Simulation summary

r2SCAN+rVV10 gives Ba₂TiSnO₆ (Amm2) a mean atomic volume of 13.5 Å³ per atom.
r2SCAN+rVV10 gives HgReO4 (P21/c) a mean atomic volume of 16.4 Å³ per atom.
r2SCAN+rVV10 gives Tl₄SnTeBr₄ (R3m) a mean atomic volume of 35.3 Å³ per atom.
r2SCAN gives CuInSi₂As₄ (I4̄) a mean atomic volume of 22.2 Å³ per atom.